DFT results

Task: estimate the r²SCAN+rVV10 result for PaOF3 (Cc).
Answer: theoretical density 7.87 g/cm³ and cohesion energy 6.50 eV per atom

Task: estimate the r2SCAN result for Ta4ReSb4 (I4/m).
Answer: theoretical density 11.95 g/cm³, E_hull (compound itself excluded from the hull) 136 meV/atom, cohesion energy 5.63 eV per atom and Fermi-level density of states 0.66 per eV per atom

Q: What does r2SCAN give for ordered In0.5Al0.5F3 (Imma)?
A: The theoretical density is 3.06 g/cm³, the E_hull (compound itself excluded from the hull) is 24 meV/atom and the cohesion energy is 4.72 eV per atom.

Q: What does r²SCAN+U give for CrCo3Li4O8 (P3m1)?
A: The theoretical density is 4.86 g/cm³ and the E_hull (compound itself excluded from the hull) is 30 meV/atom.

Task: estimate the r2SCAN result for Ta2PbO6 (Cmm2).
Answer: theoretical density 8.81 g/cm³, E_hull (compound itself excluded from the hull) 46 meV/atom and cohesion energy 6.70 eV per atom

Task: estimate the PBE result for S (P3121) (spin polarisation off).
Answer: theoretical density 1.53 g/cm³ and cohesion energy 3.02 eV per atom
As measured, S (Fddd) has a cohesive energy of 277 kJ/mol (sublimation energy). As measured, S (phase not stated) has a density of 1.99 g/cm³ (fused).

Task: estimate the r2SCAN result for Al2CoLu (Cmcm).
Answer: theoretical density 7.16 g/cm³, E_hull (compound itself excluded from the hull) 9 meV/atom, cohesion energy 4.56 eV per atom and Fermi-level density of states 0.67 per eV per atom

Task: estimate the r2SCAN result for CuK4O4 (I4/m).
Answer: theoretical density 2.95 g/cm³ and cohesion energy 3.20 eV per atom